When In on Zn's site next to a vacancy of O in wurtzite ZnO (P63mc) (net spin 1 μB at charge +2 and 0 μB at charge +1) is calculated with DFT-HSE06 (remark: one charge is never the lowest (negative U); the pair isn't bound at some charges; such energies were too low in their lab check), the vertical emission energy for recombination of a conduction band electron with the defect in charge state +2 is 1.06 eV and the Franck-Condon photoionization energy for hole release from charge +2 is 1.49 eV. When a technetium atom occupying an aluminum lattice site (Tc(Al)) in sapphire (aluminum oxide) (spin magnetic moments of 1 and 2 μB in charge states +3 and +2, respectively) is calculated with DFT-HSE06 (remark: such energies were too low in their lab check), the vertical emission energy for recombination of a conduction band electron with the defect in charge state +3 is 6.72 eV and the Franck-Condon photoionization energy for hole release from charge +3 is 1.40 eV. We ran DD-r2SCAN on a vacancy–germanium defect pair (V(Ga)–Ge(Ga)) in wurtzite gallium(III) nitride (No. 186) (spin magnetic moments of 1 and 0 μB in charge states -1 and -2, respectively) (remark: such values missed their lab check) and found that its vertical emission energy for recombination of a conduction band electron with the defect in charge state -1 is 0.83 eV, its vertical photoionisation energy for electron release from charge state -2 is 2.13 eV, its vertical emission energy for radiative hole capture at charge state -2 is 1.56 eV and its Franck-Condon photoionization energy for hole release from charge -1 is 2.86 eV. We ran DFT-HSE06 on F on O's site next to a vacancy of In in bixbyite In2O3 (Ia-3) (on the In site with 6 O neighbours at a mean 2.19 Å, net spin 2 μB at charge +2 and 1 μB at charge +1) (remark: the same atoms are lower as another defect; such energies were too low in their lab check) and found that its vertical emission energy for recombination of a conduction band electron with the defect in charge state +2 is 0.91 eV. When a vacancy–scandium defect pair (V(O)–Sc(Hf)) in monoclinic hafnia (O site with 4 Hf ligands, mean bond length 2.20 Å, net spin moment 0 μB when the charge is -1 and 1 μB when it is -2) is calculated with DD-r2SCAN (remark: the pair isn't bound at some charges; the host also self-traps holes; such values missed their lab check), the vertical emission energy for radiative hole capture at charge state -2 is 5.27 eV. When Au on C's site in C (Fd-3m) (net spin 2 μB at charge +1 and 3 μB at charge 0) is calculated with DFT-r2SCAN (remark: the spin is unsure; such energies were too low in their lab check), the vertical emission energy for recombination of a conduction band electron with the defect in charge state +1 is 2.91 eV, the vertical photoionisation energy for electron release from charge state 0 is 3.21 eV, the vertical emission energy for radiative hole capture at charge state 0 is 1.15 eV and the Franck-Condon photoionization energy for hole release from charge +1 is 1.45 eV. We ran DFT-r2SCAN on a vacancy–boron defect pair (V(N)–B(Al)) in w-aluminum nitride (spin magnetic moments of 0 and 1 μB in charge states +1 and 0, respectively) (remark: such energies were too low in their lab check) and found that its vertical emission energy for recombination of a conduction band electron with the defect in charge state +1 is 0.17 eV, its vertical photoionisation energy for electron release from charge state 0 is 1.93 eV, its vertical emission energy for radiative hole capture at charge state 0 is 2.98 eV and its Franck-Condon photoionization energy for hole release from charge +1 is 4.74 eV. We ran HISS on Ge on Si's site next to a vacancy of O in α-quartz SiO2 (P3221) (net spin 1 μB at charge +1 and 0 μB at charge 0, in a metastable form at charge +1) (remark: one charge is never the lowest (negative U); such values missed their lab check) and found that its vertical emission energy for recombination of a conduction band electron with the defect in charge state +1 is 4.71 eV and its Franck-Condon photoionization energy for hole release from charge +1 is 4.27 eV. When a vacancy–silicon defect pair (V(C)–Si(C)) in 4H-silicon carbide (hk configuration on the C sublattice, M = 1 μB (q = +1) and 0 μB (q = 0), metastable geometry in the +1 charge state) is calculated with DFT-HSE06 (remark: such energies were too low in their lab check), the vertical emission energy for recombination of a conduction band electron with the defect in charge state +1 is 1.30 eV, the vertical photoionisation energy for electron release from charge state 0 is 2.43 eV, the vertical emission energy for radiative hole capture at charge state 0 is 0.71 eV and the Franck-Condon photoionization energy for hole release from charge +1 is 1.84 eV. We ran HISS on Mg on Zn's site next to interstitial F in InGaZnO4 (P2/m) (with its cations ordered, net spin 1 μB at charge 0 and 0 μB at charge -1) (remark: the same atoms are lower as another defect; such values missed their lab check) and found that its vertical emission energy for recombination of a conduction band electron with the defect in charge state 0 is 0.66 eV, its vertical photoionisation energy for electron release from charge state -1 is 3.99 eV and its Franck-Condon photoionization energy for hole release from charge 0 is 3.38 eV. When a nickel–selenium defect pair (Ni(i)–Se(Si)) in diamond cubic silicon (No. 227) (spin magnetic moments of 1 and 0 μB in charge states +1 and 0, respectively) is calculated with HISS (remark: such values missed their lab check), the vertical emission energy for recombination of a conduction band electron with the defect in charge state +1 is 0.29 eV, the vertical photoionisation energy for electron release from charge state 0 is 0.41 eV, the vertical emission energy for radiative hole capture at charge state 0 is 1.01 eV and the Franck-Condon photoionization energy for hole release from charge +1 is 1.14 eV. We ran DFT-HSE06 on a vacancy–titanium defect pair (V(O)–Ti(Ga)) in beta-gallium(III) oxide (No. 12) (6 O around the Ga site (mean 2.00 Å) and 3 Ga around the O site (mean 1.87 Å), M = 1 μ_B for charge +2, 0 μ_B for charge +1, charge +2 in its metastable form) (remark: one charge is never the lowest (negative U); the pair isn't bound at some charges; such energies were too low in their lab check) and found that its vertical emission energy for recombination of a conduction band electron with the defect in charge state +2 is 1.16 eV and its vertical photoionisation energy for electron release from charge state +1 is 3.82 eV. When a manganese atom occupying a hafnium lattice site (Mn(Hf)) in hafnon (hafnium orthosilicate) (spin magnetic moments of 5 and 4 μB in charge states +2 and +1, respectively) is calculated with DD-r2SCAN (remark: the spin is unsure; such values missed their lab check), the vertical emission energy for recombination of a conduction band electron with the defect in charge state +2 is 5.76 eV and the Franck-Condon photoionization energy for hole release from charge +2 is 2.82 eV. We ran DD-r2SCAN on a scandium atom occupying a hafnium lattice site (Sc(Hf)) in HZO (HfZrO4) (No. 7) (spin magnetic moments of 1 and 0 μB in charge states 0 and -1, respectively) (remark: the same atoms are lower as another defect; such values missed their lab check) and found that its vertical emission energy for recombination of a conduction band electron with the defect in charge state 0 is 3.83 eV.